At the r²SCAN level, a free-standing 0.43 nm thick (100) film of Mo3Al (Pm-3n) (3 atomic layers, both faces Al/Mo-terminated) (remark: this method missed its lab check on elements' work functions; magnetic here, unlike the bulk, perhaps spuriously) shows a work function of 4.68 eV. At the r²SCAN level, near-interfacial V_O defect with one S atom added, a-Al₂O₃ on a-In₃GaZn₂O₈ (z = 0.4 Å into amorphous Al₂O₃, with z = 0 at interface 1) (remark: one site in one model; not checked against measurements) shows a binding energy (positive if bound) relative to a free S atom (charge 0 before and after) of 5.47 eV. At the HSE06-D3//r2SCAN+rVV10 level, SiMe3(NEt2) adsorbed on amorphous SiO2 with 4.1 OH per nm² (coverage 0.69 per nm², reacted: SiC7H20N (with H from the surface, unbound)) (remark: the same calculation in r2SCAN+rVV10 missed its lab check; one small patch, and a learned potential made the glass; the surface is metastable, as it has a lower form; other products may be lower) shows a reactive adsorption energy from the gas (negative if exothermic) of -1.15 eV. According to HSE06, the Vac_O–Vac_Hf center in monoclinic HfO₂ (P2₁/c) (q = -3, S = 1/2, 3-fold coordinated O site with a mean Hf–O distance of 2.08 Å, approximate C1 symmetry) has a net spin on all the Hf atoms of 0.69 electrons and a net spin on all the O atoms of 0.31 electrons. According to spin-polarized r2SCAN+rVV10 on geometries relaxed without spin, ferroelectric t-PbTiO₃(001) (P4mm) between (001)-oriented palladium plates with no voltage across them (16 cation planes thick, ending in TiO2 below and PbO above, fcc Pd strained to fit the film, abrupt single-domain model) (remark: not checked against measurements) has an energy difference between the polarities (polarized up minus down) of -0.88 J/m². According to r²SCAN, an O atom (bonded to 2 Ga and 1 Zn; 3.65 Å from the defect) at interstitial H (charge -1; as H on metal; nearest metals Ga at 1.5 Å, Zn at 2.6 Å, Ga at 3.0 Å, Ga at 3.0 Å and Ga at 3.1 Å) in amorphous In-Ga-Zn oxide (In:Ga:Zn = 1:3:2) (remark: such values missed their lab check; a learned potential made the glass; usually not the lowest form at this charge) has a quadrupole coupling C_Q of ¹⁷O of 4.36 MHz and a field-gradient asymmetry η of 0.85. At the binary-encounter-Bethe (BEB) theory on Hartree-Fock orbitals with an ωB97M-V threshold level, gaseous Sn(OH)(dmamp) (name: (1-dimethylamino-2-methyl-2-propoxo)(hydroxo)tin) (remark: not checked against measurements) shows a total electron-impact ionization cross section at 10 eV of 0.424 Å², a total electron-impact ionization cross section at 12 eV of 1.08 Å², a total electron-impact ionization cross section at 15 eV of 2.96 Å², a total electron-impact ionization cross section at 20 eV of 7.90 Å², a total electron-impact ionization cross section at 30 eV of 15.7 Å² and a total electron-impact ionization cross section at 50 eV of 22.4 Å². According to r²SCAN, an O atom (bonded to 1 Ga and 3 Zn; 3.25 Å from the defect) at interstitial H (charge +1; as a hydroxyl; nearest metals Zn at 2.2 Å, Ga at 2.4 Å, Zn at 2.6 Å, Zn at 2.7 Å and In at 2.7 Å) in a-InGaZnO₄ model prepared by cooling at 270 K/ps (remark: not checked against measurements; a learned potential made the glass; without the cell's charged background, about 0.2 eV higher per unit of positive charge; with the core hole its sign may differ) has an initial-state O 1s binding-energy shift (relative to its element's mean in the defect-free film) of 0.28 eV and an initial-state O 1s binding-energy shift (relative to the same atom without the defect) of 0.10 eV. According to r2SCAN+rVV10, MoO2Cl2 adsorbed on θ-TaN(0001), with a full layer of NH in the places of the next N (coverage 1.12 per nm², intact) (remark: not checked against measurements; an idealized termination) has an adsorption energy (negative if bound) of -0.92 eV. At the RPBE level, a coherent epitaxial Al layer on clean TiC(100) (remark: the same calculation in r2SCAN+rVV10 missed its lab check on wetting) shows an energy per atom to add monolayer 1 from the unstrained bulk metal (negative if it wets) of -0.18 eV, an energy per atom to add monolayer 2 from the unstrained bulk metal of -0.10 eV, an energy per atom to add monolayer 3 from the unstrained bulk metal of 0.27 eV, a change in surface energy from the first monolayer, against the bulk metal of -0.32 J/m² and a binding energy per atom of the first monolayer against free atoms (positive if bound) of 3.34 eV. According to r2SCAN with HSE06 band edges, interstitial Si in wurtzite InN (P63mc) (remark: a further charge may be stable; a lower state may be missing; this method missed its lab check) has a highest stable charge of 4 e and a lowest stable charge of 0.00 e. According to r2SCAN+rVV10, one CH4 molecule in organosilicate glass (SiCOH) with CH2 as a quarter of its bridges (modelled as Si32C16O48H32) (at one cell's lowest site, centred 3.17 Å from the nearest atom of the undisturbed glass, closest contact H to H 2.69 Å, at rest) (remark: the glass is a bond-switching model) has a Bader charge of the molecule of 0.00 e, a longest bond length in the molecule of 1.093 Å, a largest displacement of an atom of the glass of 0.05 Å and a strain energy of the glass of 0.00 eV. At the ωB97X-D3(BJ) level, gaseous Rh(NMe2)3⁻ (doublet, anion of: tris(dimethylamido)rhodium) shows a shortest Rh-N distance (center to ligand) of 1.937 Å, a longest Rh-N distance (center to ligand) of 1.978 Å, a smallest N-Rh-N angle of 103 degrees and a largest N-Rh-N angle of 151 degrees. At the RPBE//rev-vdW-DF2 level, SiI adsorbed on Sc/Si-terminated ScSi(010) (axes c < a < b) (remark: the same calculation in rev-vdW-DF2 missed its lab check; the program warned about an electronic state; some starts fell apart, so it may be short-lived) shows a formation energy (against SiH4(g), HI(g) and H2(g)) of -1.72 eV. According to GGA-PBEsol, 2-atom Au cluster on the Ti(0001) surface (lowest total energy among the structures sampled, no cluster-surface reaction) (remark: the same calculation in r2SCAN+rVV10 missed its lab check; the program warned about an electronic state; the slab's magnetism may be an artefact) has a binding energy per atom against isolated adatoms (positive if bound) of -0.03 eV, an energy to detach one atom as an isolated adatom of -0.06 eV, an energy per atom relative to the bulk metal of -0.93 eV and a binding energy per atom against free atoms (positive if bound) of 4.67 eV. According to CCSD(T)//ωB97X-D3(BJ), the gas-phase dissociation SnFCl3 → SnFCl2 + Cl (remark: not checked against measurements) has a bond dissociation energy at 0 K of 3.61 eV.